Computed values

Crystal; Space group; Theory; Calculated band-gap energy [eV]
F6HfRb2; #164; HSE03; 8.9